Computed values

In the lab, HgIn2Te4 (defect chalcopyrite, I-4) shows a band gap of 0.86 eV (298 K, structure assignment uncertain). According to DD-r2SCANH with spin-orbit coupling, HgIn₂Te₄ [P2₁2₁2₁, No. 19] has a calculated band gap of 1.08 eV.
According to r2SCAN, Ra2ZrSi2O8 [P4bm] (temperature: 300) has a lattice thermal conductivity in its best direction at 300 K by the Boltzmann equation in r2SCAN of 1.24 W/(m K), a mean lattice thermal conductivity with one isotope of each element at 300 K by the Boltzmann equation in r2SCAN of 1.03 W/(m K), a share of the heat-carrying phonons' scattering that is by four-phonon collisions at 300 K by the Boltzmann equation in r2SCAN of 20.8 %, a free path beyond which half of the heat is carried at 300 K by the Boltzmann equation in r2SCAN of 1.3 nm, a lattice thermal conductivity along a at 300 K by the Boltzmann equation in r2SCAN of 1.24 W/(m K) and a lattice thermal conductivity along b at 300 K by the Boltzmann equation in r2SCAN of 1.24 W/(m K).